Simulation summary

rev-vdW-DF2 run on MoCl5(ads) → MoCl4(ads) + Cl(ads) on Mo(110) at a Cl precoverage of 5.3 nm⁻², 1.12 nm² of surface per periodic cell (remark: this method missed its lab check on clean surfaces' barriers; the layer rearranges into a higher form than its reference, and a lower one may exist; the barrier may be too low, as DFT didn't follow the whole path) finished: apparent activation energy relative to the gas-phase reactant = -4.35 eV
RPBE//rev-vdW-DF2 run on reaction Ir(MeCp)(chd)* → Ir(cyclo[C(CH2)CHCHCHCH])(chd)* + H* on Ir(111) precovered with 1.2 (MeCp) per nm², 1.61 nm² cell, chd: 1,3-cyclohexadiene (remark: any barrier to entering the layer is left out) finished: apparent activation energy relative to the gas-phase reactant = 1.55 eV
r²SCAN+rVV10//rev-vdW-DF2 run on SiH3OC(CH3)(CHC(CH3)(O))* → SiH2OC(CH3)(CHC(CH3)(O))* + H* on Si-terminated CoSi2(111) (remark: the same calculation in rev-vdW-DF2 missed its lab check; the saddle is mainly another motion than the bond's breaking) finished: apparent activation energy relative to the gas-phase reactant = -1.23 eV
optB88-vdW//rev-vdW-DF2 run on the reaction HCOOH* → HCO* + OH* on Ru(0001) precovered with 1.3 (EtCp) per nm², 1.59 nm² cell (remark: the same calculation in rev-vdW-DF2 missed its lab check on clean surfaces' barriers; any barrier to entering the layer is left out) finished: apparent activation energy relative to the gas-phase reactant = -0.62 eV
RPBE//rev-vdW-DF2 run on surface decomposition of CH3CH2CH3* to CH3CH2CH2* + H* on the Al termination of Al3Ta(110) finished: apparent activation energy relative to the gas-phase reactant = 1.97 eV
optB88-vdW//rev-vdW-DF2 run on the reaction RhCp(CO)2* → Rh(cyclo[CCHCHCHCH])(CO)2* + H* on Rh(111) precovered with 1.3 (Cp) per nm², 1.57 nm² cell (remark: the same calculation in rev-vdW-DF2 missed its lab check on clean surfaces' barriers; the barrier may be too high, as the path starts above the reactants' lowest state) finished: apparent activation energy relative to the gas-phase reactant = -2.42 eV
optB88-vdW//rev-vdW-DF2 run on surface decomposition of RuO4* to RuO3* + O* on the Al termination of RuAl(100) (remark: the same calculation in rev-vdW-DF2 missed its lab check; the barrier may be too low, as DFT didn't follow the whole path) finished: apparent activation energy relative to the gas-phase reactant = -7.58 eV
RPBE//rev-vdW-DF2 run on surface reaction Si3H8(ad) → SiH3SiH2SiH2(ad) + H(ad) on the Si termination of C54-TiSi2(111) in the presence of 10.3 preadsorbed Cl atoms per nm², 1.36 nm² of surface per periodic cell (remark: the layer has a lower arrangement that the search missed; the surface itself rearranges; counts from the reactant's rearranged layer; the top may be too high, as its layer is in a higher form than the reactant's; may include a further rebuilding of the surface) finished: apparent activation energy relative to the gas-phase reactant = 3.13 eV
r²SCAN+rVV10//rev-vdW-DF2 run on the reaction Al(acac)I2* → Al(acac)I* + I* on Al-terminated θ-CuAl2(001), acac: acetylacetonate (remark: the same calculation in rev-vdW-DF2 missed its lab check) finished: apparent activation energy relative to the gas-phase reactant = -2.25 eV
RPBE//rev-vdW-DF2 run on the reaction AlH2Cl* → AlHCl* + H* on Al-terminated γ-TiAl(110) finished: apparent activation energy relative to the gas-phase reactant = -1.44 eV
RPBE//rev-vdW-DF2 run on dissociation of adsorbed N2 into 2 N adatoms on Si-terminated tetragonal MoSi2(112) at an initial N coverage of 9.7 nm⁻², 1.24 nm² of surface per periodic cell (remark: the layer has a lower arrangement that the search missed; the surface itself rearranges; may include a further rebuilding of the surface) finished: apparent activation energy relative to the gas-phase reactant = 1.79 eV, ΔΔE_TS (covered − clean, each vs. gas phase) = 0.10 eV
optB88-vdW//rev-vdW-DF2 run on surface dissociation step AlFI2* + * → AlFI* + I* on Al/Ni-terminated NiAl(110) (remark: the same calculation in rev-vdW-DF2 missed its lab check) finished: apparent activation energy relative to the gas-phase reactant = -2.03 eV
RPBE//rev-vdW-DF2 run on loss of one I atom from adsorbed SiH3I to the Cu(111) surface, leaving SiH3* and I* finished: apparent activation energy relative to the gas-phase reactant = 0.43 eV
RPBE//rev-vdW-DF2 run on reaction HiPr-amd* → iPr-amd* + H* on Co(0001), HiPr-amd: N,N'-diisopropylacetamidine, iPr-amd: N,N'-diisopropylacetamidinate finished: apparent activation energy relative to the gas-phase reactant = 1.65 eV
RPBE//rev-vdW-DF2 run on H loss from adsorbed CH4 to give CH3* and H* on β-Mo2N(001) with Mo/N termination finished: apparent activation energy relative to the gas-phase reactant = 1.09 eV
RPBE//rev-vdW-DF2 run on the reaction Pt(MeCp)(CH3)3* → Pt(MeCp)(CH3)2* + CH3* on Si-terminated PtSi(011) (axes b < a < c) precovered with 3.8 N(CH3)2 per nm², 1.58 nm² cell finished: apparent activation energy relative to the gas-phase reactant = 1.99 eV